Calculated properties

| Formula | Symmetry | System | Theory | Remark | Result |
|---|---|---|---|---|---|
| tetragonal AlFe$_{2}$Mn | No. 139 | Ge incorporated on the Al sublattice ($\mathrm{Ge_{Al}}$), substituted fraction x = 1/8 | r²SCAN | doubtful: the moment doesn't fit the electron count, so bands are partly filled on this k-mesh | net spin moment of the cell 2.104 μB; largest spin moment on one atom 3.193 μB |
| Y3RuI3 | P21/m | Ta substituting for Y (12-fold site), 1 in 12 | B3LYP | doubtful: the moment doesn't fit the electron count, so bands are partly filled on this k-mesh | net spin moment of the cell 1 μB; largest spin moment on one atom 0.636 μB |
| Mg2Pb3S5 | C2/m | Bi substituting for Pb (site 1 of 2), 1 in 12 | TASK | doubtful: the moment doesn't fit the electron count, so bands are partly filled on this k-mesh | net spin moment of the cell 0.564 μB; largest spin moment on one atom 0.056 μB |
| Mg5MnS6 | C2/m | Se substituting for S (site 1 of 2), 16.7% Se | GGA-PBEsol | - | net spin moment of the cell 5 μB; largest spin moment on one atom 4.309 μB |
| orthorhombic SnZrS$_{3}$Se | No. 31 | neutral interstitial Zr ($\mathrm{Zr_{i}}$), 24-atom host supercell | r2SCAN+D3(BJ) | doubtful | net spin moment of the cell 0.444 μB; largest spin moment on one atom 0.062 μB |
| scheelite-type zirconium orthogermanate | - | Mn incorporated on the Ge sublattice ($\mathrm{Mn_{Ge}}$), 12.5% Mn substitution | r²SCAN | - | net spin moment of the cell 3 μB; largest spin moment on one atom 2.494 μB |
| BiSrSe$_{2}$F | - | Si incorporated on the Bi sublattice ($\mathrm{Si_{Bi}}$) in a sheet, substituted fraction x = 1/4 | GGA-PBEsol | doubtful | net spin moment of the cell 0.125 μB; largest spin moment on one atom 0.033 μB |
| orthorhombic VAg$_{3}$Te$_{4}$ | No. 31 | Br incorporated on the Te sublattice ($\mathrm{Br_{Te}}$) (site 3 of 3), substituted fraction x = 1/16 | r2SCAN+D3(BJ) | - | net spin moment of the cell 1 μB; largest spin moment on one atom 1.596 μB |
| orthorhombic perovskite scandium orthoaluminate | - | Br incorporated on the O sublattice ($\mathrm{Br_{O}}$) (site 1 of 2), substituted fraction x = 1/24 | r²SCAN | - | net spin moment of the cell 1 μB |
| GdP5 | P21/m | Ca substituting for Gd, 1 in 6 | HSE | doubtful | net spin moment of the cell 34.75 μB; largest spin moment on one atom 6.891 μB |
| SnClBr | Pnma | neutral Br vacancy, 24-atom cell | rVV10 | - | net spin moment of the cell 1 μB; largest spin moment on one atom 0.148 μB |
| monoclinic ZrSe$_{2}$Br$_{2}$ | No. 12 | S incorporated on the Br sublattice ($\mathrm{S_{Br}}$), substituted fraction x = 1/12 | rVV10 | doubtful: the moment doesn't fit the electron count, so bands are partly filled on this k-mesh | net spin moment of the cell 0.889 μB; largest spin moment on one atom 0.140 μB |
| orthorhombic Si$_{2}$CN$_{4}$ | No. 41 | Rh incorporated on the Si sublattice ($\mathrm{Rh_{Si}}$), 25% Rh substitution | r2SCAN+D3(BJ)-ATM | - | net spin moment of the cell 1 μB; largest spin moment on one atom 0.396 μB |
| triclinic Al$_{7}$P$_{4}$As$_{3}$ | No. 1 | neutral missing P atom ($\mathrm{v_{P}}$) (site 2 of 2), 28-atom host supercell | GGA-PBEsol | doubtful: the moment doesn't fit the electron count, so bands are partly filled on this k-mesh | net spin moment of the cell 0.833 μB; largest spin moment on one atom 0.048 μB |
| KAgF4 | I4/mcm | neutral Ag vacancy, 24-atom cell | TM | - | net spin moment of the cell 3 μB; largest spin moment on one atom 0.541 μB |
| trigonal CoIrAcO$_{6}$ | No. 149 | neutral interstitial Ac ($\mathrm{Ac_{i}}$), 27-atom host supercell | GGA-PBEsol | - | net spin moment of the cell 0.002 μB; largest spin moment on one atom 0.002 μB |
| Cu2MnGeSe4 | I-42m | neutral O interstitial, 32-atom cell | HISS | - | net spin moment of the cell 20 μB; largest spin moment on one atom 4.569 μB |
| pyrite-type PbO2 | Pa-3 | In substituting for Pb, 1 in 8 | DFT-LDA | doubtful | net spin moment of the cell 0.000 μB; largest spin moment on one atom 0.000 μB |
| rhombohedral caesium hexachloroniobate(V) (CsNbCl$_{6}$) | No. 166 | Sn incorporated on the Nb sublattice ($\mathrm{Sn_{Nb}}$), substituted fraction x = 1/4 | mBEEF | - | net spin moment of the cell 0.999 μB; largest spin moment on one atom 0.100 μB |
| B2 PdMn | - | Re incorporated on the Mn sublattice ($\mathrm{Re_{Mn}}$), substituted fraction x = 1/16 | r²SCAN | doubtful | net spin moment of the cell 1.064 μB |
| trigonal Nb$_{6}$Mg$_{3}$O$_{11}$ | No. 164 | Ti incorporated on the Nb sublattice ($\mathrm{Ti_{Nb}}$), substituted fraction x = 1/12 | r²SCAN | - | net spin moment of the cell 1 μB; largest spin moment on one atom 0.228 μB |
| tetragonal TiSiC$_{2}$ | No. 115 | neutral missing Si atom ($\mathrm{v_{Si}}$), 32-atom host supercell | PBEsol+SOC | doubtful: the moment doesn't fit the electron count, so bands are partly filled on this k-mesh | net spin moment of the cell 2.299 μB; largest spin moment on one atom 0.176 μB; largest orbital moment on one atom, in size 0.000 μB |
| tetragonal AuCuBa$_{2}$O$_{4}$ | No. 123 | neutral interstitial Cu ($\mathrm{Cu_{i}}$), 32-atom host supercell | HSE12s | doubtful | net spin moment of the cell 3.011 μB |
| monoclinic TiZrHf$_{2}$O$_{8}$ | No. 6 | N incorporated on the O sublattice ($\mathrm{N_{O}}$) (site 7 of 8), 6.25% N substitution | GGA-PBEsol | - | net spin moment of the cell 0.999 μB; largest spin moment on one atom 0.389 μB |